Relaxed structures from a DFT study of Co on Hf's site in HfZrO4 (P-1)

They can include metastable forms and reference structures, such as a clean host or a free molecule. Learned potentials proposed many of the starting structures, and made any amorphous part.

A periodic cell (CoHf23O96Zr24, charge -1, atomic moments summing to 3.9 μB), relaxed in r2SCAN:
144
Lattice="4.2063 -10.4216 -5.2528 -4.2767 -10.3946 5.2606 -6.9153 -0.0147 -10.4522" pbc="T T T"
Zr -3.562 -10.604 -14.178
O -2.575 -9.153 -12.884
O -4.337 -11.317 -12.26
O -4.306 -6.114 -12.264
Zr -0.944 -10.18 -11.998
Hf -3.159 -12.809 -11.557
Hf -3.114 -7.623 -11.579
O -4.87 -13.892 -11.255
O -4.866 -8.68 -11.262
O -6.758 -16.858 -10.588
O -6.717 -11.694 -10.56
O -1.59 -11.699 -10.582
O -6.7 -6.494 -10.57
O -6.67 -1.291 -10.564
O -2.032 -9.137 -10.324
O -3.946 -17.347 -9.669
O -3.903 -12.154 -9.651
O -3.883 -6.955 -9.652
Co -5.497 -18.471 -9.43
Hf -5.625 -13.231 -9.36
Hf -5.601 -8.026 -9.371
Hf -0.467 -8.034 -9.375
Hf -5.595 -2.828 -9.363
Zr -7.809 -15.893 -8.927
Zr -2.744 -15.853 -8.943
Zr -7.845 -10.633 -8.919
Zr -2.705 -10.642 -8.937
Zr -7.826 -5.433 -8.932
Zr -2.693 -5.445 -8.944
O -4.455 -14.738 -8.651
O 0.699 -9.551 -8.673
O -4.436 -9.542 -8.655
O -4.422 -4.339 -8.658
O -1.125 -11.779 -7.965
O -6.236 -6.561 -7.956
O -1.107 -6.572 -7.962
O -6.27 -17.004 -7.934
O -6.256 -11.769 -7.947
O -6.217 -1.378 -7.949
O -6.757 -14.263 -7.71
O -1.63 -14.263 -7.73
O -6.739 -9.057 -7.713
O -1.606 -9.061 -7.72
O -6.73 -3.859 -7.714
O -3.442 -16.493 -7.023
O -8.557 -11.291 -7.001
O -3.431 -11.29 -7.016
O 1.704 -11.3 -7.045
O -8.545 -6.083 -7.017
O -3.414 -6.087 -7.019
Zr -5.194 -15.425 -6.746
Zr -5.162 -10.189 -6.736
Zr -0.02 -10.192 -6.75
Zr -5.146 -4.987 -6.739
Hf -2.283 -18.007 -6.314
Hf -7.393 -12.803 -6.3
Hf -2.268 -12.809 -6.312
Hf -7.387 -7.591 -6.298
Hf -2.243 -7.599 -6.312
O -3.996 -19.081 -6.017
O -9.111 -13.874 -6.005
O -3.988 -13.884 -6.027
O -9.066 -8.687 -6.018
O -3.966 -8.671 -6.027
O 1.172 -8.684 -6.043
O -3.95 -3.465 -6.034
O -0.709 -16.897 -5.351
O -5.833 -16.898 -5.31
O -5.831 -11.685 -5.328
O -0.694 -11.694 -5.344
O -5.813 -6.487 -5.327
O -0.678 -6.487 -5.348
O -6.31 -14.342 -5.095
O -1.167 -14.337 -5.115
O -6.286 -9.127 -5.094
O -1.158 -9.136 -5.112
O -6.269 -3.928 -5.1
O -1.136 -3.93 -5.119
O -3.027 -17.353 -4.414
O -3.019 -12.152 -4.413
O -8.15 -12.146 -4.397
O 2.129 -12.145 -4.438
O -2.998 -6.946 -4.415
O 2.124 -6.949 -4.438
O -2.982 -1.74 -4.426
Hf -4.741 -13.229 -4.131
Hf 0.416 -13.222 -4.148
Hf -4.718 -8.019 -4.127
Hf 0.421 -8.028 -4.15
Hf -4.704 -2.814 -4.133
Zr -1.83 -15.839 -3.7
Zr -6.978 -10.616 -3.693
Zr -1.819 -10.636 -3.704
Zr -1.8 -5.426 -3.708
O -3.565 -14.737 -3.419
O 1.57 -14.742 -3.448
O -8.732 -9.51 -3.416
O -3.552 -9.534 -3.424
O 1.578 -9.541 -3.442
O -3.532 -4.327 -3.427
O -0.246 -16.973 -2.742
O -5.376 -11.757 -2.719
O -0.237 -11.768 -2.732
O -5.35 -6.56 -2.717
O -0.222 -6.565 -2.735
O -0.751 -19.465 -2.494
O -0.735 -14.256 -2.492
O -5.87 -14.249 -2.473
O -0.726 -9.055 -2.495
O -5.86 -9.045 -2.479
O -0.699 -3.852 -2.5
O -2.553 -16.489 -1.784
O -7.681 -11.268 -1.782
O -2.543 -11.283 -1.785
O -2.524 -6.076 -1.788
Zr -4.278 -15.387 -1.499
Zr 0.843 -15.393 -1.51
Zr -4.274 -10.184 -1.505
Zr 0.871 -10.186 -1.522
Zr -4.254 -4.975 -1.504
Zr 0.899 -4.985 -1.538
Hf -6.509 -12.781 -1.066
Hf -1.365 -12.795 -1.076
Hf -1.354 -7.592 -1.084
Hf -1.329 -2.383 -1.076
Hf -1.349 -18.003 -1.048
O -3.09 -13.863 -0.791
O -3.077 -8.666 -0.797
O -3.054 -3.457 -0.799
O -4.934 -11.68 -0.095
O -0.276 -19.519 0.123
O -0.275 -14.31 0.128
O -5.395 -9.124 0.139
O -0.267 -9.12 0.122
O -0.24 -3.92 0.115
O -2.124 -12.136 0.821
O -2.105 -6.939 0.813
Hf -3.833 -13.226 1.117
Hf -3.826 -8.013 1.107
Zr -6.052 -10.625 1.553
O -2.661 -14.732 1.814
O -2.653 -9.516 1.821
O -4.473 -11.758 2.528
Zr -3.376 -10.157 3.763

A periodic cell (CoHf23O96Zr24, charge +1, atomic moments summing to 1.9 μB), relaxed in r2SCAN:
144
Lattice="4.2063 -10.4216 -5.2528 -4.2767 -10.3946 5.2606 -6.9153 -0.0147 -10.4522" pbc="T T T"
Zr -3.582 -10.618 -14.151
O -2.673 -9.296 -12.736
O -4.39 -11.383 -12.289
O -4.264 -6.118 -12.274
Zr -1.008 -10.198 -11.936
Hf -3.176 -12.823 -11.562
Hf -3.136 -7.67 -11.574
O -4.865 -13.92 -11.249
O -4.886 -8.701 -11.248
O -6.609 -16.97 -10.569
O -6.729 -11.728 -10.568
O -1.613 -11.694 -10.576
O -6.696 -6.498 -10.582
O -6.706 -1.27 -10.569
O -7.098 -19.467 -10.252
O -2.03 -9.139 -10.277
Co -5.506 -18.338 -9.665
O -3.983 -17.326 -9.745
O -3.922 -12.168 -9.655
O -3.894 -6.963 -9.663
Hf -5.64 -13.25 -9.372
Hf -5.609 -8.037 -9.381
Hf -0.472 -8.029 -9.373
Hf -5.601 -2.818 -9.376
Zr -7.82 -5.428 -8.958
Zr -2.704 -5.448 -8.967
Zr -7.81 -15.922 -8.923
Zr -2.733 -15.827 -8.931
Zr -2.727 -10.655 -8.921
Zr -7.854 -10.649 -8.933
O -4.459 -14.754 -8.658
O 0.696 -9.536 -8.671
O -4.412 -4.307 -8.666
O -4.451 -9.55 -8.648
O -6.27 -17.174 -8.039
O -1.138 -11.792 -7.965
O -6.221 -6.556 -7.968
O -1.122 -6.57 -7.981
O -6.215 -1.377 -7.953
O -6.279 -11.792 -7.945
O -6.756 -14.305 -7.72
O -1.648 -14.284 -7.741
O -6.753 -9.058 -7.721
O -1.612 -9.069 -7.706
O -6.73 -3.856 -7.727
O -3.458 -16.519 -7.054
O 1.684 -11.321 -7.073
O -8.53 -6.088 -7.052
O -8.567 -11.266 -6.997
O -3.449 -11.308 -7.013
O -3.424 -6.082 -7.033
Zr -5.182 -15.431 -6.75
Zr -0.03 -10.201 -6.754
Zr -5.139 -4.969 -6.753
Zr -5.166 -10.196 -6.746
Hf -7.322 -7.562 -6.355
Hf -2.293 -18.018 -6.316
Hf -7.397 -12.808 -6.312
Hf -2.27 -12.822 -6.31
Hf -2.257 -7.601 -6.32
O -3.963 -3.443 -6.051
O -4.015 -19.1 -6.043
O -9.105 -13.87 -6.011
O -3.991 -13.918 -6.027
O -3.994 -8.67 -6.027
O 1.201 -8.714 -6.032
O -9.118 -8.592 -6.028
O -5.855 -16.902 -5.357
O -0.708 -11.698 -5.352
O -0.684 -6.494 -5.361
O -0.711 -16.903 -5.347
O -5.832 -11.689 -5.323
O -5.84 -6.478 -5.328
O -6.319 -14.331 -5.104
O -1.174 -14.343 -5.124
O -6.33 -9.121 -5.099
O -1.152 -9.133 -5.113
O -6.265 -3.921 -5.104
O -1.157 -3.924 -5.134
O 2.11 -12.138 -4.455
O 2.142 -6.942 -4.475
O -3.012 -1.705 -4.47
O -3.04 -17.347 -4.436
O -3.029 -12.161 -4.422
O -8.196 -12.052 -4.435
O -3.01 -6.945 -4.425
Hf 0.404 -13.219 -4.157
Hf 0.416 -8.031 -4.153
Hf -4.733 -13.254 -4.135
Hf -4.722 -8.015 -4.125
Hf -4.701 -2.818 -4.134
Zr -1.831 -15.844 -3.707
Zr -6.908 -10.643 -3.715
Zr -1.829 -10.639 -3.711
Zr -1.801 -5.428 -3.717
O 1.576 -14.734 -3.452
O -8.948 -9.184 -3.52
O -3.566 -14.749 -3.42
O -3.569 -9.537 -3.424
O 1.588 -9.523 -3.429
O -3.532 -4.32 -3.432
O -0.248 -16.982 -2.725
O -5.395 -11.752 -2.741
O -0.258 -11.771 -2.74
O -5.357 -6.565 -2.718
O -0.211 -6.567 -2.746
O -0.76 -19.482 -2.463
O -0.732 -14.264 -2.504
O -5.874 -14.24 -2.483
O -5.885 -9.057 -2.488
O -0.732 -9.062 -2.503
O -0.693 -3.857 -2.51
O -7.731 -11.23 -1.874
O -2.556 -16.503 -1.79
O -2.558 -11.296 -1.792
O -2.525 -6.085 -1.802
Zr 0.906 -4.989 -1.551
Zr -4.294 -15.388 -1.504
Zr 0.869 -15.393 -1.547
Zr -4.267 -10.179 -1.496
Zr 0.849 -10.204 -1.529
Zr -4.252 -4.988 -1.506
Hf -1.377 -18.011 -1.069
Hf -6.532 -12.763 -1.087
Hf -1.379 -12.812 -1.088
Hf -1.352 -7.595 -1.094
Hf -1.349 -2.39 -1.085
O -3.095 -13.881 -0.792
O -3.074 -8.674 -0.79
O -3.059 -3.47 -0.802
O -4.951 -11.683 -0.11
O -0.278 -14.388 0.104
O -5.395 -9.12 0.146
O -0.281 -9.139 0.118
O -0.232 -3.914 0.1
O -2.136 -12.145 0.817
O -2.107 -6.933 0.801
Hf -3.841 -13.241 1.104
Hf -3.819 -8.011 1.108
Zr -6.064 -10.625 1.545
O -2.649 -14.745 1.81
O -2.647 -9.502 1.851
O -4.471 -11.756 2.522
Zr -3.403 -10.197 3.749

A periodic cell (CoHf23O96Zr24, charge +3), relaxed in r2SCAN with forces of up to 0.44 eV/Å left:
144
Lattice="4.2063 -10.4216 -5.2528 -4.2767 -10.3946 5.2606 -6.9153 -0.0147 -10.4522" pbc="T T T"
Zr -3.663 -10.717 -14.128
O -2.426 -9.056 -13.006
O -4.201 -6.094 -12.328
O -4.324 -11.303 -12.231
Zr -0.919 -10.254 -11.926
Hf -3.156 -12.829 -11.527
Hf -3.172 -7.641 -11.525
O -4.849 -8.701 -11.253
O -4.865 -13.89 -11.25
O -6.713 -11.684 -10.556
O -1.575 -11.698 -10.557
O -6.675 -6.492 -10.568
O -6.688 -1.277 -10.555
O -2.057 -9.146 -10.356
O -3.898 -6.946 -9.675
O -3.889 -12.171 -9.629
Co -5.699 -19.072 -9.375
Hf -5.624 -13.222 -9.365
Hf -5.605 -8.034 -9.374
Hf -0.481 -8.02 -9.4
Hf -5.592 -2.826 -9.362
O -5.336 -17.48 -8.965
Zr -7.941 -15.786 -9.029
Zr -2.701 -5.428 -8.951
Zr -7.839 -10.652 -8.941
Zr -2.703 -10.641 -8.922
Zr -7.828 -5.422 -8.919
Zr -2.623 -15.676 -8.831
O -4.448 -14.796 -8.69
O -4.434 -9.541 -8.652
O 0.706 -9.502 -8.67
O -4.43 -4.323 -8.629
O -6.204 -16.927 -8.033
O -1.147 -6.563 -7.994
O -6.265 -11.774 -7.945
O -1.115 -11.782 -7.949
O -6.241 -6.583 -7.935
O -6.236 -1.387 -7.924
O -6.718 -14.286 -7.707
O -1.621 -14.265 -7.721
O -6.739 -9.074 -7.742
O -1.615 -9.057 -7.734
O -6.737 -3.875 -7.694
O -3.5 -16.579 -7.14
O 1.7 -11.309 -7.058
O -8.557 -11.29 -7.005
O -3.419 -11.28 -7.003
O -3.466 -6.103 -7.039
O -8.58 -6.148 -6.945
Zr -0.018 -10.18 -6.754
Zr -5.138 -15.339 -6.696
Zr -5.14 -10.205 -6.745
Zr -5.153 -4.973 -6.737
Hf -7.368 -7.675 -6.419
Hf -2.279 -18.015 -6.323
Hf -7.39 -12.818 -6.304
Hf -2.222 -12.765 -6.288
Hf -2.267 -7.595 -6.325
O -3.998 -19.117 -6.047
O -9.094 -13.894 -5.999
O -3.931 -13.891 -6.027
O 1.2 -8.722 -6.008
O -4.023 -8.639 -6.026
O -3.934 -3.469 -6.031
O -9.064 -8.662 -5.778
O -5.863 -16.885 -5.386
O -0.714 -16.896 -5.357
O -0.706 -6.489 -5.359
O -5.796 -11.704 -5.331
O -0.674 -11.676 -5.33
O -6.162 -6.519 -5.211
O -6.282 -14.319 -5.086
O -1.162 -14.329 -5.125
O -6.333 -9.146 -5.107
O -1.176 -9.12 -5.122
O -6.22 -3.896 -5.09
O -1.148 -3.916 -5.12
O -3.076 -17.308 -4.489
O 2.078 -6.93 -4.462
O -2.978 -1.695 -4.452
O 2.113 -12.172 -4.427
O -8.136 -12.144 -4.408
O -3.005 -12.136 -4.421
O -3.061 -6.897 -4.443
Hf -4.704 -13.233 -4.114
Hf 0.386 -13.234 -4.135
Hf -4.735 -8.02 -4.117
Hf 0.402 -8.03 -4.15
Hf -4.645 -2.783 -4.13
Zr -1.841 -15.833 -3.734
Zr -6.85 -10.693 -3.724
Zr -1.82 -10.616 -3.703
Zr -1.8 -5.427 -3.716
O -8.768 -9.708 -3.456
O -3.565 -14.73 -3.418
O 1.575 -14.743 -3.443
O -3.566 -9.509 -3.42
O 1.6 -9.524 -3.413
O -3.52 -4.307 -3.404
O -0.278 -16.958 -2.778
O -5.341 -11.771 -2.716
O -0.234 -11.758 -2.722
O -0.206 -6.554 -2.735
O -5.327 -6.542 -2.697
O -0.733 -19.46 -2.454
O -5.877 -14.25 -2.476
O -0.753 -14.251 -2.504
O -5.885 -9.056 -2.496
O -0.725 -9.049 -2.499
O -0.689 -3.839 -2.493
O -2.624 -16.529 -1.854
O -7.669 -11.274 -1.816
O -2.548 -11.266 -1.795
O -2.507 -6.085 -1.795
Zr -4.307 -15.38 -1.505
Zr 0.828 -15.367 -1.525
Zr -4.255 -10.164 -1.487
Zr 0.833 -10.19 -1.514
Zr -4.198 -4.989 -1.477
Zr 0.898 -4.989 -1.53
Hf -1.422 -17.931 -1.11
Hf -6.497 -12.786 -1.066
Hf -1.382 -12.785 -1.087
Hf -1.339 -7.587 -1.077
Hf -1.334 -2.39 -1.086
O -3.091 -13.88 -0.789
O -3.055 -8.671 -0.768
O -3.042 -3.46 -0.779
O -0.042 -16.707 -0.227
O -4.936 -11.663 -0.092
O -0.292 -14.227 0.131
O -5.388 -9.099 0.149
O -0.259 -9.119 0.114
O -0.229 -3.925 0.122
O -0.222 -19.552 0.175
O -2.156 -12.096 0.803
O -2.095 -6.915 0.814
Hf -3.865 -13.191 1.094
Hf -3.816 -7.987 1.114
Zr -6.058 -10.59 1.559
O -2.693 -14.702 1.804
O -2.59 -9.436 1.902
O -4.454 -11.725 2.53
Zr -3.367 -10.21 3.704

A periodic cell (CoHf23O96Zr24, charge -3, atomic moments summing to 2 μB), relaxed in r2SCAN:
144
Lattice="4.2063 -10.4216 -5.2528 -4.2767 -10.3946 5.2606 -6.9153 -0.0147 -10.4522" pbc="T T T"
Zr -3.53 -10.574 -14.177
O -2.641 -9.191 -12.812
O -4.359 -11.336 -12.263
O -4.378 -6.157 -12.263
Zr -0.92 -10.15 -12.046
Hf -3.153 -12.795 -11.557
Hf -3.112 -7.621 -11.566
O -4.874 -13.875 -11.251
O -4.879 -8.682 -11.243
O -6.791 -16.824 -10.596
O -6.72 -11.681 -10.555
O -1.581 -11.692 -10.585
O -6.71 -6.493 -10.555
O -6.644 -1.313 -10.55
O -2.017 -9.121 -10.305
Co -5.519 -18.534 -9.698
O -3.898 -12.148 -9.646
O -3.888 -6.951 -9.645
Hf -5.609 -8.031 -9.357
Hf -0.459 -8.032 -9.368
Hf -5.59 -2.827 -9.359
Hf -5.622 -13.232 -9.35
Zr -2.746 -15.881 -8.958
Zr -7.803 -15.907 -8.903
Zr -7.853 -10.63 -8.915
Zr -2.691 -10.635 -8.947
Zr -7.828 -5.432 -8.915
Zr -2.686 -5.449 -8.936
O -4.465 -14.744 -8.65
O 0.702 -9.557 -8.676
O -4.413 -9.531 -8.654
O -4.42 -4.353 -8.656
O -1.114 -11.764 -7.969
O -6.241 -11.764 -7.946
O -6.245 -6.565 -7.943
O -1.095 -6.574 -7.946
O -6.216 -1.385 -7.942
O -6.337 -16.91 -7.812
O -6.768 -14.241 -7.706
O -1.609 -14.239 -7.72
O -6.711 -9.066 -7.731
O -1.597 -9.058 -7.709
O -6.726 -3.855 -7.714
O -3.427 -16.471 -6.996
O -8.558 -11.302 -7.002
O -3.418 -11.283 -7.018
O 1.711 -11.287 -7.039
O -3.396 -6.086 -7.011
O -8.526 -6.018 -6.99
Zr -5.202 -15.435 -6.745
Zr -5.164 -10.187 -6.738
Zr -0.014 -10.185 -6.746
Zr -5.144 -4.99 -6.73
Hf -2.279 -17.997 -6.32
Hf -7.392 -12.798 -6.295
Hf -2.27 -12.804 -6.311
O -9.085 -8.652 -6.331
Hf -7.422 -7.581 -6.267
Hf -2.237 -7.6 -6.301
O 1.137 -8.646 -6.062
O -3.986 -19.065 -6.011
O -9.109 -13.89 -6.002
O -3.985 -13.865 -6.023
O -3.949 -8.68 -6.021
O -3.936 -3.473 -6.026
O -5.818 -16.901 -5.271
O -0.705 -16.892 -5.344
O -5.821 -11.694 -5.335
O -0.692 -11.686 -5.343
O -5.714 -6.474 -5.334
O -0.678 -6.481 -5.338
O -6.301 -14.352 -5.092
O -1.161 -14.332 -5.104
O -6.282 -9.131 -5.11
O -1.158 -9.136 -5.1
O -6.267 -3.921 -5.102
O -1.125 -3.934 -5.109
O -3.012 -17.354 -4.403
O -8.124 -12.196 -4.384
O -3.011 -12.151 -4.402
O 2.132 -12.133 -4.437
O -2.982 -6.959 -4.394
O -8.029 -6.942 -4.406
O 2.117 -6.949 -4.437
O -2.97 -1.751 -4.408
Hf -4.743 -13.22 -4.131
Hf 0.427 -13.21 -4.146
Hf -4.73 -8.014 -4.132
Hf 0.424 -8.025 -4.145
Hf -4.706 -2.81 -4.134
Zr -1.823 -15.838 -3.692
Zr -7.007 -10.604 -3.673
Zr -1.817 -10.632 -3.697
Zr -1.801 -5.425 -3.698
O 1.563 -14.738 -3.455
O -3.562 -14.732 -3.419
O -8.699 -9.61 -3.408
O -3.551 -9.54 -3.426
O 1.569 -9.539 -3.442
O -3.531 -4.328 -3.425
O -0.239 -16.968 -2.74
O -5.35 -11.768 -2.7
O -0.241 -11.769 -2.727
O -5.33 -6.554 -2.702
O -0.234 -6.57 -2.729
O -0.767 -19.447 -2.537
O -5.867 -14.256 -2.469
O -0.736 -14.251 -2.483
O -0.731 -9.053 -2.486
O -5.849 -9.04 -2.481
O -0.705 -3.851 -2.491
O -2.557 -16.481 -1.787
O -2.534 -11.272 -1.767
O -2.516 -6.056 -1.766
O -7.654 -11.281 -1.74
Zr -4.271 -15.389 -1.496
Zr 0.838 -15.386 -1.494
Zr -4.278 -10.183 -1.507
Zr 0.88 -10.182 -1.522
Zr -4.258 -4.965 -1.499
Zr 0.89 -4.99 -1.528
Hf -6.495 -12.784 -1.057
Hf -1.36 -12.796 -1.064
Hf -1.356 -7.591 -1.076
Hf -1.32 -2.37 -1.062
Hf -1.342 -18.005 -1.047
O -3.089 -13.862 -0.79
O -3.094 -8.636 -0.822
O -3.052 -3.443 -0.798
O -4.924 -11.681 -0.083
O -0.445 -19.584 0.032
O -0.276 -14.299 0.142
O -5.402 -9.126 0.122
O -0.281 -9.118 0.125
O -0.246 -3.924 0.124
O -2.106 -12.169 0.833
O -2.1 -6.957 0.841
Hf -3.824 -13.233 1.127
Hf -3.828 -8.025 1.107
Zr -6.044 -10.623 1.552
O -2.715 -9.611 1.712
O -2.665 -14.741 1.822
O -4.479 -11.768 2.534
Zr -3.391 -10.149 3.753

A periodic cell (CoHf23O96Zr24, charge -2, atomic moments summing to 3 μB), relaxed in r2SCAN:
144
Lattice="4.2063 -10.4216 -5.2528 -4.2767 -10.3946 5.2606 -6.9153 -0.0147 -10.4522" pbc="T T T"
Zr -3.554 -10.59 -14.18
O -2.6 -9.15 -12.879
O -4.345 -11.318 -12.258
O -4.338 -6.125 -12.256
Zr -0.923 -10.159 -12.033
Hf -3.156 -12.801 -11.554
Hf -3.12 -7.62 -11.572
O -4.871 -13.888 -11.251
O -4.872 -8.677 -11.253
O -6.784 -16.843 -10.581
O -6.721 -11.687 -10.556
O -1.586 -11.695 -10.585
O -6.708 -6.493 -10.559
O -6.661 -1.292 -10.556
O -2.032 -9.129 -10.327
O -3.876 -17.346 -9.661
O -3.907 -12.153 -9.647
O -3.89 -6.955 -9.647
Co -5.61 -18.403 -9.42
Hf -5.628 -13.235 -9.354
Hf -5.61 -8.028 -9.357
Hf -0.469 -8.032 -9.374
Hf -5.595 -2.826 -9.359
Zr -2.749 -15.874 -8.953
Zr -7.82 -15.888 -8.909
Zr -7.846 -10.633 -8.908
Zr -2.703 -10.639 -8.948
Zr -7.828 -5.436 -8.915
Zr -2.695 -5.446 -8.942
O -4.432 -9.538 -8.653
O 0.697 -9.548 -8.67
O -4.425 -4.345 -8.655
O -4.461 -14.739 -8.646
O -1.124 -11.767 -7.967
O -1.104 -6.57 -7.957
O -6.303 -16.958 -7.883
O -6.251 -11.768 -7.945
O -6.244 -6.565 -7.946
O -6.224 -1.376 -7.945
O -6.767 -14.253 -7.702
O -1.618 -14.249 -7.722
O -6.736 -9.06 -7.709
O -1.606 -9.06 -7.72
O -6.732 -3.857 -7.71
O -3.436 -16.479 -7.003
O -8.566 -11.299 -7.001
O -3.427 -11.286 -7.019
O 1.704 -11.292 -7.037
O -8.553 -6.077 -7.007
O -3.408 -6.086 -7.016
Zr -5.195 -15.42 -6.741
Zr -5.167 -10.188 -6.73
Zr -0.022 -10.189 -6.748
Zr -5.15 -4.99 -6.734
Hf -2.282 -18 -6.314
Hf -7.398 -12.797 -6.292
Hf -2.271 -12.805 -6.31
Hf -7.412 -7.597 -6.26
Hf -2.242 -7.597 -6.31
O -9.073 -8.7 -6.054
O -3.989 -19.071 -6.003
O -9.116 -13.882 -5.999
O -3.988 -13.872 -6.021
O -3.953 -8.677 -6.022
O 1.15 -8.662 -6.05
O -3.944 -3.473 -6.025
O -5.833 -16.897 -5.299
O -0.711 -16.892 -5.343
O -5.831 -11.692 -5.331
O -0.696 -11.689 -5.343
O -5.765 -6.484 -5.333
O -0.68 -6.484 -5.343
O -6.307 -14.344 -5.09
O -1.166 -14.332 -5.104
O -6.272 -9.131 -5.093
O -1.16 -9.134 -5.107
O -6.27 -3.928 -5.096
O -1.13 -3.929 -5.111
O -3.024 -17.351 -4.403
O -8.141 -12.171 -4.386
O -3.018 -12.147 -4.408
O 2.128 -12.136 -4.435
O -2.991 -6.949 -4.407
O 2.115 -6.946 -4.431
O -2.976 -1.745 -4.411
Hf -4.747 -13.216 -4.127
Hf 0.419 -13.214 -4.141
Hf -4.723 -8.017 -4.126
Hf 0.416 -8.025 -4.143
Hf -4.708 -2.809 -4.132
Zr -1.834 -15.834 -3.691
Zr -7.012 -10.598 -3.674
Zr -1.819 -10.634 -3.7
Zr -1.802 -5.423 -3.704
O -3.567 -14.729 -3.415
O 1.565 -14.737 -3.443
O -8.69 -9.555 -3.383
O -3.548 -9.531 -3.418
O 1.569 -9.542 -3.443
O -3.533 -4.325 -3.422
O -0.249 -16.968 -2.734
O -5.367 -11.76 -2.704
O -0.241 -11.767 -2.725
O -5.342 -6.554 -2.708
O -0.23 -6.565 -2.728
O -0.76 -19.453 -2.508
O -5.871 -14.252 -2.47
O -0.737 -14.254 -2.483
O -0.731 -9.053 -2.488
O -5.849 -9.04 -2.471
O -0.708 -3.849 -2.49
O -2.557 -16.483 -1.781
O -2.541 -11.28 -1.778
O -2.527 -6.071 -1.781
O -7.671 -11.281 -1.749
Zr -4.277 -15.387 -1.494
Zr 0.837 -15.39 -1.497
Zr -4.279 -10.186 -1.503
Zr 0.873 -10.181 -1.518
Zr -4.259 -4.967 -1.498
Zr 0.888 -4.983 -1.525
Hf -6.504 -12.784 -1.059
Hf -1.365 -12.794 -1.067
Hf -1.356 -7.59 -1.075
Hf -1.326 -2.374 -1.067
Hf -1.356 -18.007 -1.046
O -3.091 -13.863 -0.785
O -3.083 -8.659 -0.796
O -3.053 -3.451 -0.792
O -4.933 -11.679 -0.083
O -0.369 -19.545 0.079
O -0.284 -14.307 0.14
O -5.397 -9.123 0.138
O -0.275 -9.12 0.129
O -0.249 -3.921 0.124
O -2.125 -12.137 0.825
O -2.112 -6.938 0.822
Hf -3.832 -13.224 1.127
Hf -3.831 -8.014 1.113
Zr -6.052 -10.621 1.558
O -2.667 -14.732 1.824
O -2.667 -9.532 1.804
O -4.482 -11.759 2.532
Zr -3.374 -10.136 3.771
